{"compound": "hexagonal AlAu2Mg", "space_group": "P6_3/mmc, No. 194", "method": "LDA", "formation energy from the elements [eV atom⁻¹]": -0.6}
{"compound": "tetragonal Ag2GeMgS4", "space_group": "P-42m, No. 111", "method": "LDA", "computed smallest valence-to-conduction band gap at the same k-point [eV]": 0.529}
{"compound": "monoclinic AlO7ScSi2", "space_group": "C2, No. 5", "system": "constrained to the LuAlSi2O7 lattice", "method": "r2SCAN", "mean nearest-neighbour distance [angstrom]": 1.700, "average distance from the Sc site to its 6 nearest neighbors [angstrom]": 2.192}
{"compound": "tetragonal AgHfSc2", "space_group": "P4/mmm, No. 123", "method": "MS2", "remark": "doubtful: it includes the strain energy of another functional's geometry", "formation energy from the elements [eV atom⁻¹]": -0.1}
{"compound": "orthorhombic AuKNaP", "space_group": "Ama2, No. 40", "method": "BEEF-vdW", "atomic volume [Å³/atom]": 27}
{"compound": "monoclinic C3IN", "space_group": "P2_1/m, No. 11", "system": "under 1.5 GPa", "method": "HSE06+D3", "lowest optical phonon frequency at Γ (imaginary shown as negative) [cm^-1]": 37.26}
{"compound": "tetragonal AgAlCu2", "space_group": "P4mm, No. 99", "method": "r2SCAN", "ρλ figure of merit for basal-plane transport [10⁻¹⁶ Ω m²]": 8.320, "ρλ figure of merit for c-axis transport [10⁻¹⁶ Ω m²]": 8.931}
{"compound": "monoclinic Ga2In2S3Se", "space_group": "Cm, No. 8", "system": "ε_biax = +2% in the (100) plane", "method": "r2SCAN+D3(BJ)", "remark": "without LO-TO splitting", "highest optical phonon frequency at Γ [cm^-1]": 328}
{"compound": "2H-Se2Ta", "system": "uniaxially strained by -1.6% along [1-100]", "method": "LDA", "average DOS within approximately ±0.2 eV of the Fermi level [states/eV per atom]": 0.828}
{"compound": "CoAuIn4", "space_group": "P4/mmm", "method": "HSE06", "computed band gap [eV]": 0.0}
{"compound": "tetragonal Cl5NbRb2Se", "space_group": "I4mm, No. 107", "method": "DD-RSH-CAM", "computed band gap [eV]": 3.9}
{"compound": "trigonal Mo2S7SeW2", "space_group": "P3m1, No. 156", "system": "ε_biax = -0.75% in the (0001) plane", "method": "rVV10", "remark": "without LO-TO splitting", "highest optical phonon frequency at Γ [cm^-1]": 445}
{"compound": "orthorhombic B4Rh2Ta", "space_group": "Immm, No. 71", "system": "uniaxially strained by +1.5% along [001]", "method": "SevenNet-0 (machine-learned potential)", "remark": "doubtful: it relaxed to a cell whose proportions differ from the given one's by over 8%", "strain energy [meV per atom]": 1.100, "σ_uniaxial (tensile > 0) [GPa]": 2.386}
{"compound": "orthorhombic InN3Sc2", "space_group": "Pmmm, No. 47", "method": "PET-OMAD-S (machine-learned potential)", "atomic volume [Å³/atom]": 12}
{"compound": "monoclinic C2TaTi2", "space_group": "C2/c, No. 15", "method": "OFR2", "computed band gap [eV]": 0.0}
{"compound": "tetragonal SSeZn2", "space_group": "I-42d, No. 122", "method": "PET-OMAD-S (machine-learned potential)", "formation energy from the elements [eV atom⁻¹]": -0.7}